Calculated properties

| crystal | space group | functional | remark | result |
|---|---|---|---|---|
| Rh4SnSb | Cmcm | DFT-r2SCAN | - | principal EFG component V<sub>zz</sub> at the Sn site 4.05 ×10²¹ V/m²; tin electric field gradient (EFG) asymmetry parameter 0.19; principal EFG component V<sub>zz</sub> at the Sb site 21.4 ×10²¹ V/m²; antimony electric field gradient (EFG) asymmetry parameter 0.40; size of the Sb NMR quadrupolar coupling C<sub>Q</sub> 281 MHz; highest ν<sub>NQR</sub>(Sb) 81.8 MHz |
| Sc2Pd3Sn2 | R3m | DFT-r2SCAN | - | N(E<sub>F</sub>) 0.67 per eV per atom |
| Ag<sub>4</sub>P<sub>3</sub>Se<sub>4</sub> | P-1 | r2SCAN shifted to the HSE06 gap | - | calculated onset–gap separation (E<sub>onset</sub> − E<sub>gap</sub>) 0.20 eV; direct absorption onset at α = 10 μm⁻¹ 2.66 eV; α at 589 nm (direct transitions only) 1.2 per μm; ideal solar cell efficiency η (thickness L = 0.5 μm, direct absorption) 18.3 % |
| Zn4Se3S | R3m | GW (G₀W₀@r2SCAN) | - | calculated min. direct gap 2.79 eV; quasi-particle pole strength at the valence band top 0.79; quasiparticle weight at the conduction band minimum 0.81; calculated band gap including spin-orbit coupling 2.67 eV; calculated direct gap E<sub>g</sub>,dir with spin-orbit coupling included 2.67 eV |
| ScZr<sub>2</sub>In | Cmcm | DFT-r2SCAN | - | occupation n_5p per In atom 2.6; band center ε_5p − E<sub>F</sub> of occupied In states -2.16 eV |
| BaMg<sub>5</sub>Pd<sub>2</sub> | Immm | DFT-r2SCAN | - | average net Bader charge per Ba atom 1.17 e; average net Bader charge per Mg atom 1.14 e; average net Bader charge per Pd atom -3.42 e |
| Ba<sub>3</sub>DyPu<sub>2</sub>O<sub>9</sub> | P-3m1 | DFT-r2SCAN | - | ΔH<sub>f</sub> -3.3 eV/atom |
| C<sub>14</sub>H<sub>10</sub>Cl<sub>2</sub>N<sub>2</sub> | P2<sub>1</sub>/c | DFT-r2SCAN | - | r²SCAN bandgap excluding SOC 2.25 eV |
| La<sub>3</sub>Co<sub>3</sub>Sb | P2<sub>1</sub>/m | DFT-r2SCAN | - | DOS(E<sub>F</sub>) (with SOC) 0.66 per eV per atom |
| Tl<sub>4</sub>PbTe<sub>3</sub> | I4/mcm | r2SCAN+rVV10 | - | m<sub>e</sub>* in the ab plane 0.21 m0; electron m* (∥ c) 0.061 m0 |
| RbYHgCl6 | P-31c | r2SCAN+rVV10 | - | first-neighbor distance r(Y–Cl) 2.65 Å; first-neighbor distance r(Hg–Cl) 2.68 Å; first-neighbor distance r(Rb–Cl) 3.24 Å |
| BaCaCdCl6 | P-31c | r2SCAN+rVV10 shifted to the HSE06 gap | - | refractive index at 589 nm (E ⊥ c) 1.72; n (E ∥ c, λ = 589 nm) 1.71 |
| Au<sub>2</sub>SbTe | R-3m | DFT-r2SCAN | metallic, and in good metals electrons carry most of the heat | K/G 4.13; compressional wave velocity 3.25 km/s; transverse acoustic velocity 1.39 km/s; average speed of sound 1.57 km/s; T<sub>D</sub> 163 K; minimum lattice thermal conductivity 0.41 W/m-K |
| HfZr<sub>3</sub>O | Pm-3m | DFT-r2SCAN | - | colour parameter L* 83; CIE 1976 a* coordinate -3; color parameter b* 1; CIE 1976 a,b chroma 3 |
| Y<sub>4</sub>In<sub>2</sub>O | P2<sub>1</sub>/m | DFT-r2SCAN | - | mean Y Bader volume 19.5 Å^3; mean In Bader volume 46.5 Å^3; mean O Bader volume 14.0 Å^3 |
| Pd<sub>2</sub>RhSi | Fmmm | DFT-r2SCAN | - | occupation n_4d per Pd atom 9.2; band center ε_4d − E<sub>F</sub> of occupied Pd states -3.39 eV; occupation n_4d per Rh atom 8.4; band center ε_4d − E<sub>F</sub> of occupied Rh states -2.71 eV; occupation n_3p per Si atom 2.6; band center ε_3p − E<sub>F</sub> of occupied Si states -4.69 eV |